First-principles data

According to r²SCAN+rVV10, TiBi [P4/nmm] has a field gradient Vzz (Ti) of 3.15 ×10²¹ V/m², a field gradient's asymmetry (Ti) of 0.00, a quadrupole coupling size (Ti) of 18.8 MHz, a highest NQR line (Ti) of 4.04 MHz, a field gradient Vzz (Bi) of -26.1 ×10²¹ V/m² and a field gradient's asymmetry (Bi) of 0.00.

According to r²SCAN with spin–orbit coupling, K3AlAs2 [P-1] has a r2SCAN gap with the coupling of 0.89 eV.

Experimentally, FeP3O9 (amorphous) has a density of 2.8 g/cm³ (melt-quenched glass). According to r²SCAN+U, FeP3O9 [P-1] has an energy above hull of 59 meV/atom and a density of 3.07 g/cm³.

According to r²SCAN, YFeIr [Imma] has a volume of 17.3 Å³/atom.

According to r²SCAN, WCr [Imma] has an absorption of a small sphere in water (400 to 700 nm) of 8.6 μm²/μm³ and an absorption of a small sphere in water (700 to 1350 nm) of 3.0 μm²/μm³.

According to r²SCAN, BiMnS2Cl [Pnma] has an electron mass (along b) of 0.27 m_e, an electron mass (along a) of 1.2 m_e and an electron mass (along c) of 1.7 m_e.

At the HSE06 level, BaLa2Te3 [P-3m1] shows a calculated band gap with spin-orbit coupling of 0.00 eV.

At the r²SCAN level, Ag3F4 [I-42d] shows a field gradient Vzz (F) of 7.96 ×10²¹ V/m² and a field gradient's asymmetry (F) of 0.50.

According to r²SCAN, Lu(SeO3)F [P21/m] has an electrons per atom (filled shells, Lu 5d) of 1.1, a band centre from the valence band top (filled shells, Lu 5d) of -3.68 eV, an electrons per atom (filled shells, Lu 4f) of 14, a band centre from the valence band top (filled shells, Lu 4f) of -1.93 eV, an electrons per atom (filled shells, Se 4p) of 2.1 and a band centre from the valence band top (filled shells, Se 4p) of -4.79 eV.

At the r²SCAN level, LaGaF6 [R-3m] shows a hole mass (in the ab plane) of 1.9 m_e and a hole mass (along c) of 12 m_e.

At the r²SCAN level, A15 Nb3Pt shows a formation energy of -0.46 eV/atom.

At the r²SCAN level, the 119Sn Mössbauer spectrum of Ca2SnSbO6 [P21/m] shows an isomer shift against CaSnO3 or SnO2 (Sn) of 0.39 mm/s, a quadrupole splitting (Sn) of -0.20 mm/s, a field gradient Vzz (Sn) of 2.25 ×10²¹ V/m² and a field gradient's asymmetry (Sn) of 0.62.

At the HSE06 level, CaNi2O4 [C2/c] shows a calculated band gap of 2.43 eV.

At the r²SCAN level, Zr4FeAl [P4/mcc] shows a states at the Fermi level of 0.95 per eV per atom.

According to r²SCAN+U, KZrVF7 [Pnna] has a formation energy of -3.59 eV/atom.

At the r²SCAN level, TiGeSe [P4/nmm] shows a states at the Fermi level per eV per atom of its element (Ti 3d) of 0.57, a states at the Fermi level per eV per atom of its element (Ge 4s) of 0.011, a states at the Fermi level per eV per atom of its element (Ge 4p) of 0.059 and a states at the Fermi level per eV per atom of its element (Se 4p) of 0.041.